DFT results

We ran LDA on HfSBr (R3m) and found that its ρ_calc is 7.41 g/cm³, its energy above the lowest-energy combination of other phases is 153 meV per atom and its density of states at the Fermi level is 0.89 per eV per atom.
We ran r2SCAN on CaCo2Si3 (Cmcm) and found that its ρ_calc is 4.73 g/cm³, its energy above the lowest-energy combination of other phases is 9 meV per atom, its cohesive energy per atom is 4.76 eV per atom and its density of states at the Fermi level is 0.31 per eV per atom.
When K2AgRhCl6 (P-3m1) is calculated with r2SCAN+rVV10, the ρ_calc is 3.17 g/cm³, the energy above the lowest-energy combination of other phases is 29 meV per atom and the cohesive energy per atom is 3.29 eV per atom.
When Sn2O3 (R-3) is calculated with r2SCAN, the ρ_calc is 5.34 g/cm³, the energy above the lowest-energy combination of other phases is 62 meV per atom and the cohesive energy per atom is 4.63 eV per atom.
We ran r2SCAN on ZrTi2Fe9 (R-3m) and found that its ρ_calc is 7.08 g/cm³, its energy above the lowest-energy combination of other phases is 25 meV per atom, its cohesive energy per atom is 4.89 eV per atom and its density of states at the Fermi level is 0.37 per eV per atom.
We ran r2SCAN+rVV10 on MgPo (F-43m) and found that its ρ_calc is 5.35 g/cm³, its energy above the lowest-energy combination of other phases is -372 meV per atom and its cohesive energy per atom is 2.87 eV per atom. As measured, MgPo (NiAs type, P63/mmc) has a density of 6.7 g/cm³ (calculated from lattice parameters).
When Ag2InAlTe4 (I-4) is calculated with r2SCAN, the ρ_calc is 5.56 g/cm³, the energy above the lowest-energy combination of other phases is 0 meV per atom and the cohesive energy per atom is 3.01 eV per atom.
When BaZn2O3 (Immm) is calculated with r2SCAN, the ρ_calc is 6.59 g/cm³, the energy above the lowest-energy combination of other phases is 23 meV per atom and the cohesive energy per atom is 4.28 eV per atom.
When Hf2TiN3 (P-3m1) is calculated with r2SCAN, the ρ_calc is 11.30 g/cm³, the energy above the lowest-energy combination of other phases is 43 meV per atom, the cohesive energy per atom is 7.18 eV per atom and the density of states at the Fermi level is 0.33 per eV per atom.
When W3Mn2 (P4/mmm) is calculated with r2SCAN, the ρ_calc is 15.29 g/cm³, the energy above the lowest-energy combination of other phases is 236 meV per atom, the cohesive energy per atom is 5.84 eV per atom and the density of states at the Fermi level is 0.84 per eV per atom.
We ran r2SCAN+rVV10 on La3SnN (Pm-3m) and found that its ρ_calc is 6.92 g/cm³, its energy above the lowest-energy combination of other phases is -45 meV per atom, its cohesive energy per atom is 5.38 eV per atom and its density of states at the Fermi level is 0.62 per eV per atom.
When ZrOTe (P4/nmm) is calculated with r2SCAN+rVV10, the ρ_calc is 6.53 g/cm³, the energy above the lowest-energy combination of other phases is 21 meV per atom and the cohesive energy per atom is 6.19 eV per atom.
When NaCa2OsO6 (P21/c) is calculated with r2SCAN, the ρ_calc is 5.22 g/cm³, the energy above the lowest-energy combination of other phases is -21 meV per atom, the cohesive energy per atom is 5.22 eV per atom and the density of states at the Fermi level is 0.16 per eV per atom.
When Ra3TiTa4O15 (Pc) is calculated with r2SCAN, the ρ_calc is 8.68 g/cm³, the energy above the lowest-energy combination of other phases is 8 meV per atom and the cohesive energy per atom is 6.88 eV per atom.
When NaZn2InTe4 (I-42m) is calculated with r2SCAN+rVV10, the ρ_calc is 4.99 g/cm³, the energy above the lowest-energy combination of other phases is 59 meV per atom and the cohesive energy per atom is 2.72 eV per atom.
When Sr6ScAl(BO3)6 (R-3) is calculated with r2SCAN, the ρ_calc is 4.19 g/cm³, the energy above the lowest-energy combination of other phases is -17 meV per atom and the cohesive energy per atom is 6.48 eV per atom.
We ran r2SCAN+rVV10 on Li2CuSb (F-43m) and found that its ρ_calc is 5.36 g/cm³, its energy above the lowest-energy combination of other phases is 32 meV per atom and its cohesive energy per atom is 3.01 eV per atom.
We ran r2SCAN on HfSnO4 (P2/c) and found that its ρ_calc is 8.27 g/cm³, its energy above the lowest-energy combination of other phases is 29 meV per atom and its cohesive energy per atom is 6.30 eV per atom.
We ran r2SCAN on Ta3O7F (Cmmm) and found that its ρ_calc is 7.17 g/cm³, its energy above the lowest-energy combination of other phases is 69 meV per atom and its cohesive energy per atom is 7.15 eV per atom.
We ran r2SCAN on NaNb2O4(AsO4) (P21/c) and found that its ρ_calc is 4.38 g/cm³, its energy above the lowest-energy combination of other phases is -10 meV per atom and its cohesive energy per atom is 5.69 eV per atom.
When Au3Al (Pmmn) is calculated with r2SCAN, the ρ_calc is 15.29 g/cm³, the energy above the lowest-energy combination of other phases is 42 meV per atom, the cohesive energy per atom is 3.68 eV per atom and the density of states at the Fermi level is 0.28 per eV per atom.
When TlGe3SbTe5 (R3m) is calculated with r2SCAN+rVV10, the ρ_calc is 6.69 g/cm³, the energy above the lowest-energy combination of other phases is 26 meV per atom and the cohesive energy per atom is 3.10 eV per atom.
We ran r2SCAN on Sc2InO (P63/mmc) and found that its ρ_calc is 5.47 g/cm³, its energy above the lowest-energy combination of other phases is 93 meV per atom, its cohesive energy per atom is 5.15 eV per atom and its density of states at the Fermi level is 0.26 per eV per atom.
When Mn3Fe (P4/mmm) is calculated with r2SCAN, the ρ_calc is 7.00 g/cm³, the energy above the lowest-energy combination of other phases is 49 meV per atom, the cohesive energy per atom is 3.54 eV per atom and the density of states at the Fermi level is 0.44 per eV per atom.
When zinc-blende HgSe (F-43m) is calculated with r2SCAN+rVV10, the ρ_calc is 8.00 g/cm³, the energy above the lowest-energy combination of other phases is 24 meV per atom, the cohesive energy per atom is 1.95 eV per atom and the density of states at the Fermi level is 0.007 per eV per atom. In the lab, it shows a density of 8.266 g/cm³ (tiemannite) and a cohesive energy of 344 kJ/mol (heats of formation).
When TmFeH4 (Cmcm) is calculated with r2SCAN, the ρ_calc is 8.16 g/cm³, the energy above the lowest-energy combination of other phases is 36 meV per atom and the density of states at the Fermi level is 0.14 per eV per atom.
We ran r2SCAN on Cu7Ga (Fm-3m) and found that its ρ_calc is 9.06 g/cm³, its energy above the lowest-energy combination of other phases is 3 meV per atom, its cohesive energy per atom is 3.82 eV per atom and its density of states at the Fermi level is 0.25 per eV per atom.
When double perovskite Ba2ErSbO6 is calculated with HSE06, the ρ_calc is 7.45 g/cm³ and the energy above the lowest-energy combination of other phases is -102 meV per atom.
When Pr2W3O12 (C2/c) is calculated with HSE06, the ρ_calc is 6.68 g/cm³ and the energy above the lowest-energy combination of other phases is -23 meV per atom. In experiments on it, the density is 6870 kg/m³.
We ran r2SCAN on Sr2Cu6P5 (I4/mmm) and found that its ρ_calc is 5.75 g/cm³, its energy above the lowest-energy combination of other phases is 13 meV per atom, its cohesive energy per atom is 3.91 eV per atom and its density of states at the Fermi level is 0.19 per eV per atom.
When TmCr4Al8 (I4/mmm) is calculated with r2SCAN, the ρ_calc is 4.72 g/cm³, the energy above the lowest-energy combination of other phases is 2 meV per atom and the density of states at the Fermi level is 0.29 per eV per atom.
When LaZnGe2 (P21/m) is calculated with r2SCAN, the ρ_calc is 6.72 g/cm³, the energy above the lowest-energy combination of other phases is 26 meV per atom and the density of states at the Fermi level is 0.31 per eV per atom.